Computed values

Calculations on the fcc Al(111) / C11b WSi2(110) junction (listed from the bottom up, matched at 7:3 surface cells, strained by up to 2.6%, each crystal's close-packed rows turned from the last one's by 19°) with PBEsol + SOC + Landauer transport (remark: the same calculation in r2SCAN missed its lab check on sharp joins of pure metals; an idealized interface; sensitive to the cell, as the crystal has few channels) yield an AR of 6.68 fΩ m², a mean probability of electron backscattering into the lower Al for incidence from that side of 93.3 %, a mean R for electrons entering the interface from the upper WSi2 of 31.3 % and a ballistic Landauer conductance per unit area of 0.09324 ×10¹⁵ S/m².
Calculations on Vac_{O}-Vac_{Zn} in IGZO (InGaZnO4) (P2/m, #10) (ordered-cation model, O site with local environment Ga×2, Zn×2, mean 1.99 Å, N↑ − N↓ equivalent to 1 μB at q = +1 and 0 μB at q = 0) with DD-r2SCAN (remark: one charge is never the lowest (negative U)) yield a total mass-weighted distortion ΔQ (+1/0) of 2.76 amu^½ Å and a maximum displacement of any atom between the q = +1 and q = 0 geometries of 0.12 angstrom.
Calculations on AlF3 adsorbed on Al-terminated Al3Ti(110) with optB88-vdW//rev-vdW-DF2 (remark: the same calculation in rev-vdW-DF2 missed its lab check on binding energies) yield a Gibbs free energy change on adsorption (harmonic) at 200 °C and 10 Pa of -0.90 eV, a Gibbs free energy change on adsorption (harmonic) at 300 °C and 10 Pa of -0.65 eV and a Gibbs free energy change on adsorption (harmonic) at 400 °C and 10 Pa of -0.40 eV.
With RPBE at r2SCAN's lattice, we obtain for Mg_{Hf}-N_{O} in monoclinic hafnium oxide (defect charge 0, O site with CN = 3, C1 point symmetry) a nitrogen–oxygen bond distance in the defect center of 1.390 angstrom.
Calculations on zirconium carbosulfide MAX phase (r2SCAN-relaxed structure) with DFT (r2SCAN) yield a (ρ₀λ)_a, constant mean free path of 24.3 ×10⁻¹⁶ Ω m², a c-axis ρ₀λ figure of merit in the constant-mean-free-path approximation of 49.2 ×10⁻¹⁶ Ω m² and a constant-mean-free-path ρλ (harmonic mean over the three principal axes) of 29.3 ×10⁻¹⁶ Ω m².
With r2SCAN+rVV10, we obtain for the band of the C-H stretch of CH3 bonded to Si (one mode per cell) on amorphous SiO2 with 4.1 Si-CH3 per nm² (cell area 1.5 nm²) (remark: one small patch, and a learned potential made the glass) an average interatomic distance in the bonds that stretch of 1.077 angstrom and an interatomic force constant along the bond axis, from the Cartesian Hessian of 32.9 eV/Å².
With optB88-vdW//rev-vdW-DF2, we obtain for an adlayer of HCOO on Mo(111) (1.2 nm² cell) (remark: lies above a mixture of thinner and denser layers in rev-vdW-DF2) an average formation energy per adsorbate at a coverage of 10.0 nm⁻², relative to gas-phase H2O, CH4 and H2 of 0.56 eV.
With RPBE//rev-vdW-DF2, we obtain for dissociation of adsorbed C2H6 into 2 adsorbed CH3 on Cu(111) (remark: not checked against measurements) a surface reaction energy ΔE, each adsorbate in its own cell of 1.65 eV.
Calculations on the gas-phase ion-pair formation e⁻ + TaCl4(OiPr) → TaCl3(OiPr)⁺ + Cl⁻ + e⁻ with PBE0-D3(BJ)//ωB97X-D3(BJ) (remark: not checked against measurements) yield a thermochemical threshold at 0 K of 6.63 eV.
Calculations on (benzene)(1,3-cyclohexadiene)ruthenium adsorbed on a full inhibitor layer of acetylacetone (enol) (bound by Hacac → C5H7O2* + ½ H2; 2.5 per nm²) on bare Ru(0001) (1.57 nm² cell) with rev-vdW-DF2//r2SCAN+rVV10 (remark: not checked against measurements) yield a molecular adsorption energy (negative if bound) of -0.76 eV.
Calculations on (2,4-dimethylpentadienyl)(ethylcyclopentadienyl)ruthenium adsorbed on β-Si3N4(0001) with 6.0 OH and 6.0 NH per nm² (1.50 nm² cell) with transition-state theory on HSE06-D3(BJ)//r2SCAN+rVV10 (remark: not checked against measurements; the slab has a lower form) yield an Arrhenius activation energy for molecular desorption (250 °C) of 0.93 eV, a log10[k_des,mol (s⁻¹)] at 150 °C of 6.9, a log10[k_des,mol (s⁻¹)] at 250 °C of 9.0, a log10[k_des,mol (s⁻¹)] at 350 °C of 10.4 and a log10[k_des,mol (s⁻¹)] at 450 °C of 11.4.
Calculations on an O atom (neighbours In at 2.04 Å (which has 4 O), In at 2.07 Å (5 O), In at 2.15 Å (5 O); 2.58 Å from the defect) at an O vacancy holding one H (charge +1; as H on metal; the missing O was bonded to 3 In; nearest metals In at 2.0 Å, In at 2.3 Å, In at 2.4 Å, In at 3.1 Å and In at 3.6 Å) in amorphous indium gallium zinc oxide with an atomic ratio of In:Ga:Zn = 10:1:1 with HSE06 on r2SCAN geometries (remark: such values missed their lab check; a learned potential made the glass) yield an oxygen-17 quadrupolar coupling C_Q of 5.54 MHz and an EFG asymmetry parameter η of 0.34.